1. Mg4Sb2N (I4/mmm): DFT-r2SCAN average QTAIM atomic volume of Mg 6.1 Å^3, average QTAIM atomic volume of Sb 45.5 Å^3, average QTAIM atomic volume of N 20.0 Å^3
2. rubidium magnesium chloride Rb4MgCl6 (R-3c): r2SCAN+rVV10 average QTAIM atomic volume of Rb 27.5 Å^3, average QTAIM atomic volume of Mg 5.7 Å^3, average QTAIM atomic volume of Cl 34.1 Å^3
3. Ti6CuC4 (Cmcm): DFT-r2SCAN average QTAIM atomic volume of Ti 9.3 Å^3, average QTAIM atomic volume of Cu 20.5 Å^3, average QTAIM atomic volume of C 13.1 Å^3
4. AmPN3 (C2221): DFT-r2SCAN average QTAIM atomic volume of Am 18.0 Å^3, average QTAIM atomic volume of P 3.6 Å^3, average QTAIM atomic volume of N 14.8 Å^3
5. Ba3Sr4Ag intermetallic (P4/mmm): DFT-r2SCAN average QTAIM atomic volume of Ba 54.7 Å^3, average QTAIM atomic volume of Sr 51.4 Å^3, average QTAIM atomic volume of Ag 49.3 Å^3
6. Mg5ZnGa6 (Immm): DFT-r2SCAN average QTAIM atomic volume of Mg 6.5 Å^3, average QTAIM atomic volume of Zn 19.1 Å^3, average QTAIM atomic volume of Ga 27.3 Å^3
7. YMg2Pt intermetallic (Cmcm): DFT-r2SCAN average QTAIM atomic volume of Y 18.7 Å^3, average QTAIM atomic volume of Mg 11.1 Å^3, average QTAIM atomic volume of Pt 45.7 Å^3
8. scandium selenide Sc3Se (Pnma): DFT-r2SCAN average QTAIM atomic volume of Sc 18.7 Å^3, average QTAIM atomic volume of Se 29.0 Å^3
9. Ca3LuTi4O12 (Pm): r2SCAN+U average QTAIM atomic volume of Ca 11.2 Å^3, average QTAIM atomic volume of Lu 11.7 Å^3, average QTAIM atomic volume of Ti 6.9 Å^3, average QTAIM atomic volume of O 12.5 Å^3
10. Sr2Pt2Sn3 intermetallic (C2/m): DFT-r2SCAN average QTAIM atomic volume of Sr 19.7 Å^3, average QTAIM atomic volume of Pt 28.4 Å^3, average QTAIM atomic volume of Sn 26.4 Å^3
11. BaSrMgRh (R3m): r2SCAN+rVV10 average QTAIM atomic volume of Ba 44.2 Å^3, average QTAIM atomic volume of Sr 37.4 Å^3, average QTAIM atomic volume of Mg 13.3 Å^3, average QTAIM atomic volume of Rh 50.3 Å^3
12. Zr2Cu2GeSiAs2 (P-4m2): DFT-r2SCAN average QTAIM atomic volume of Zr 13.9 Å^3, average QTAIM atomic volume of Cu 12.2 Å^3, average QTAIM atomic volume of Ge 19.4 Å^3, average QTAIM atomic volume of Si 18.4 Å^3, average QTAIM atomic volume of As 20.6 Å^3
13. Zr5InSb3 (P63/mcm): DFT-r2SCAN average QTAIM atomic volume of Zr 16.9 Å^3, average QTAIM atomic volume of In 23.6 Å^3, average QTAIM atomic volume of Sb 29.8 Å^3
14. C22H14O3 (P-1): r2SCAN+rVV10 average QTAIM atomic volume of C 10.6 Å^3, average QTAIM atomic volume of H 6.4 Å^3, average QTAIM atomic volume of O 17.1 Å^3
15. Mn4AuGaC2 (P-6m2): DFT-r2SCAN average QTAIM atomic volume of Mn 9.7 Å^3, average QTAIM atomic volume of Au 19.8 Å^3, average QTAIM atomic volume of Ga 16.6 Å^3, average QTAIM atomic volume of C 9.7 Å^3
16. Ba8PdPtAg2 intermetallic (P2/m): DFT-r2SCAN average QTAIM atomic volume of Ba 45.1 Å^3, average QTAIM atomic volume of Pd 50.4 Å^3, average QTAIM atomic volume of Pt 50.7 Å^3, average QTAIM atomic volume of Ag 57.2 Å^3
17. stibioclaudetite (SbAsO3): r2SCAN+rVV10 average QTAIM atomic volume of Sb 20.1 Å^3, average QTAIM atomic volume of As 15.9 Å^3, average QTAIM atomic volume of O 14.5 Å^3
18. LaNiPdGa2 (P4/nmm): DFT-r2SCAN average QTAIM atomic volume of La 21.6 Å^3, average QTAIM atomic volume of Ni 15.9 Å^3, average QTAIM atomic volume of Pd 22.4 Å^3, average QTAIM atomic volume of Ga 16.4 Å^3
19. beta-tantalum oxynitride: DFT-r2SCAN average QTAIM atomic volume of Ta 9.2 Å^3, average QTAIM atomic volume of O 11.5 Å^3, average QTAIM atomic volume of N 11.3 Å^3
20. TaMo intermetallic (P21/m): DFT-r2SCAN average QTAIM atomic volume of Ta 15.9 Å^3, average QTAIM atomic volume of Mo 17.4 Å^3
21. lithium magnesium manganese fluoride Li2MgMnF6 (R3): r2SCAN+U average QTAIM atomic volume of Li 3.0 Å^3, average QTAIM atomic volume of Mg 4.5 Å^3, average QTAIM atomic volume of Mn 9.9 Å^3, average QTAIM atomic volume of F 14.0 Å^3
22. Ga2O(PO4) (P-1): DFT-r2SCAN average QTAIM atomic volume of Ga 9.6 Å^3, average QTAIM atomic volume of P 2.7 Å^3, average QTAIM atomic volume of O 12.6 Å^3
23. TiAsO4 (Cm): r2SCAN+U average QTAIM atomic volume of Ti 7.1 Å^3, average QTAIM atomic volume of As 12.8 Å^3, average QTAIM atomic volume of O 14.5 Å^3
24. palladium tin phosphide Pd21Sn2P6 (Fm-3m): DFT-r2SCAN average QTAIM atomic volume of Pd 15.7 Å^3, average QTAIM atomic volume of Sn 18.9 Å^3, average QTAIM atomic volume of P 11.9 Å^3